Simulation summary

r²SCAN+D3(BJ) gives GeS2 (germanium(IV) sulfide) (P63mc, hexagonal) (on the lattice of TiS2) a mean distance to the closest neighbouring atom of 2.400 Å and an average nearest-neighbor distance at the 6-coordinate Ge site of 2.400 Å.
r²SCAN gives CsKIn2Pb2 (P4mm, tetragonal) (+3.38% shear strain between [100] and [001]) a mean distance to the closest neighbouring atom of 3.305 Å, a shortest bond length from In to its first coordination sphere of 3.090 Å and a longest In–X distance (X = first-shell neighbor) of 3.144 Å.
r²SCAN predicts that NaGeAs (P63mc, hexagonal) (on the lattice of NaGeP) has a mean distance to the closest neighbouring atom of 2.632 Å and an average nearest-neighbor distance at the 3-coordinate As site of 2.450 Å.
r²SCAN+D3(BJ) gives 3R-tungsten disulphide (R3m, rhombohedral) (+3% shear strain between [1-100] and [11-20]) a mean distance to the closest neighbouring atom of 2.393 Å, a shortest bond length from W to its first coordination sphere of 2.393 Å and a longest W–X distance (X = first-shell neighbor) of 2.417 Å.
r²SCAN predicts that Nb4Ta3Mo2 (P-3m1, trigonal) (on the lattice of Nb4W3Mo2) has a mean distance to the closest neighbouring atom of 2.772 Å and an avg. 1NN shell distance (Ta site) of 2.930 Å.
GGA-PBEsol predicts that SrRh2P2 (I4/mmm, tetragonal) (on the lattice of BaRh2P2) has a mean distance to the closest neighbouring atom of 2.544 Å and an average nearest-neighbor distance at the 20-coordinate Sr site of 3.585 Å.
r²SCAN gives ZrVW2N2 (Amm2) (on the lattice of ZrTiW2N2) a mean distance to the closest neighbouring atom of 2.038 Å and an average nearest-neighbor distance at the 3-coordinate V site of 2.021 Å.
r²SCAN predicts that Hf2TiRu3Fe3Sn3 (Imm2, orthorhombic) (on the lattice of Hf2TiRu3Fe3Ge3) has a mean distance to the closest neighbouring atom of 2.588 Å and an avg. 1NN shell distance (Sn site) of 2.748 Å.
r²SCAN predicts that luzonite-type In0.25Ga0.75N (+2% uniaxial strain along [110], other dimensions held) has a mean distance to the closest neighbouring atom of 1.997 Å, a shortest bond length from Ga to its first coordination sphere of 1.977 Å and a longest Ga–X distance (X = first-shell neighbor) of 1.991 Å.
r²SCAN predicts that Co2SnGe2 (P-3m1, trigonal) (on the lattice of Co2GaGe2) has a mean distance to the closest neighbouring atom of 2.316 Å and an average nearest-neighbor distance at the 6-coordinate Sn site of 2.465 Å.
r²SCAN gives Ag2Cu (P63/mmc, hexagonal) (on the lattice of Pt2Cu) a mean distance to the closest neighbouring atom of 2.650 Å and an average nearest-neighbor distance at the 12-coordinate Ag site of 2.737 Å.
r²SCAN predicts that In4As2NP (Cm) (+3% uniaxial strain along [001], other dimensions held) has a mean distance to the closest neighbouring atom of 2.413 Å, a shortest bond length from As to its first coordination sphere of 2.580 Å and a longest As–X distance (X = first-shell neighbor) of 2.751 Å.
r²SCAN predicts that CdSnP2 (cadmium tin phosphide) (I-42d, tetragonal) (on the lattice of ZnSnP2) has a mean distance to the closest neighbouring atom of 2.441 Å and an average nearest-neighbor distance at the 4-coordinate Cd site of 2.461 Å.
r²SCAN predicts that GaAl2P2Sb (I-4m2) (+3% biaxial strain in the (001) plane, other dimensions held) has a mean distance to the closest neighbouring atom of 2.487 Å, a shortest bond length from P to its first coordination sphere of 2.452 Å and a longest P–X distance (X = first-shell neighbor) of 2.462 Å.
r²SCAN predicts that ordered TiTe0.75Se0.25 (C2, monoclinic) (on the lattice of Hf4Te3Se) has a mean distance to the closest neighbouring atom of 2.799 Å and an average nearest-neighbor distance at the 6-coordinate Ti site of 2.852 Å.
GGA-PBEsol gives RbPSe3 (Immm) (on the lattice of RbPS3) a mean distance to the closest neighbouring atom of 2.438 Å and an avg. 1NN shell distance (Se site) of 2.222 Å.
r²SCAN gives ScGe (Cmcm) (+3% shear strain between [001] and [100]) a mean distance to the closest neighbouring atom of 2.682 Å, a shortest bond length from Ge to its first coordination sphere of 2.612 Å and a longest Ge–X distance (X = first-shell neighbor) of 3.037 Å.
r²SCAN predicts that YZrTaO6 (P42nm, tetragonal) (on the lattice of ScZrTaO6) has a mean distance to the closest neighbouring atom of 1.993 Å and an average nearest-neighbor distance at the 6-coordinate Y site of 2.189 Å.
HSE predicts that Sr2LaFeO6 (Fm-3m, cubic) (on the lattice of Ba2LaFeO6) has a mean distance to the closest neighbouring atom of 2.130 Å and an average nearest-neighbor distance at the 12-coordinate Sr site of 2.969 Å.
r²SCAN predicts that spinel silicon nitride (+1.8% shear strain between [001] and [110]) has a mean distance to the closest neighbouring atom of 1.801 Å, a shortest bond length from N to its first coordination sphere of 1.761 Å and a longest N–X distance (X = first-shell neighbor) of 1.879 Å.
r²SCAN predicts that RuSi (ruthenium monosilicide) (P4/nmm, tetragonal) (on the lattice of PtSi) has a mean distance to the closest neighbouring atom of 2.361 Å and an average nearest-neighbor distance at the 6-coordinate Ru site of 2.538 Å.
r²SCAN predicts that Lu2S2Te (Immm, orthorhombic) (on the lattice of Sc2S2Te) has a mean distance to the closest neighbouring atom of 2.628 Å and an average nearest-neighbor distance at the 6-coordinate Lu site of 2.699 Å.
HSE gives BaGeAs2O8 (C2/m) (+1% biaxial strain in the (001) plane, other dimensions held) (remark: doubtful: two programs disagree under PBEsol) a mean distance to the closest neighbouring atom of 1.785 Å, a shortest bond length from As to its first coordination sphere of 1.655 Å and a longest As–X distance (X = first-shell neighbor) of 1.709 Å.
r²SCAN gives Ti3Co (Immm, orthorhombic) (+4.5% shear strain between [100] and [001]) a mean distance to the closest neighbouring atom of 2.507 Å, a shortest bond length from Ti to its first coordination sphere of 2.453 Å and a longest Ti–X distance (X = first-shell neighbor) of 3.249 Å.
HSE predicts that CsPbCl3 (cesium lead trichloride) (I4/mcm, tetragonal) (on the lattice of CsPbBr3) has a mean distance to the closest neighbouring atom of 3.159 Å and an average nearest-neighbor distance at the 2-coordinate Cl site of 2.978 Å.
r²SCAN predicts that MgSn (Pm-3m, cubic) (on the lattice of InSn) has a mean distance to the closest neighbouring atom of 3.272 Å and an average nearest-neighbor distance at the 8-coordinate Mg site of 3.272 Å.
r²SCAN gives Ir3Mg (Cmmm, orthorhombic) (on the lattice of Ir3Zn) a mean distance to the closest neighbouring atom of 2.698 Å and an average nearest-neighbor distance at the 12-coordinate Mg site of 2.708 Å.
HSE gives orthorhombic tridymite (silicon dioxide) (C2221, orthorhombic) (+1.6% uniaxial strain along [100], other dimensions held) a mean distance to the closest neighbouring atom of 1.605 Å, a shortest bond length from Si to its first coordination sphere of 1.600 Å and a longest Si–X distance (X = first-shell neighbor) of 1.611 Å.
r²SCAN gives Zr4Pt3NiGe4 (R3m, rhombohedral) (on the lattice of Ti4Pt3NiGe4) a mean distance to the closest neighbouring atom of 2.508 Å and an avg. 1NN shell distance (Zr site) of 2.633 Å.
r²SCAN gives KRuF6 (R-3) a mean distance to the closest neighbouring atom of 1.963 Å.
HSE predicts that chalcostibite copper antimony disulfide (-2.4% biaxial strain in the (001) plane, other dimensions held) has a mean distance to the closest neighbouring atom of 2.329 Å, a shortest bond length from Cu to its first coordination sphere of 2.290 Å and a longest Cu–X distance (X = first-shell neighbor) of 2.312 Å.
r²SCAN gives In3GaAl2As6 (Pmm2, orthorhombic) (on the lattice of In3GaAl2Sb6) a mean distance to the closest neighbouring atom of 2.717 Å and an average nearest-neighbor distance at the 4-coordinate As site of 2.755 Å.